First-principles data

- [Hf(NO3)(OH)(H2O)5]2+ in water, dodecahedral, singlet, ligand bound by 2 O; ligand, in any protonation state: nitrate: B3LYP-D4/C-PCM with 12 explicit outer waters mean bond length from Hf to the ligand's O 2.354 Å, mean bond length from Hf to hydroxide 2.034 Å, mean bond length from Hf to water 2.228 Å, number of hydrogen bonds donated to the outer waters 9, number of hydrogen bonds accepted from the outer waters 2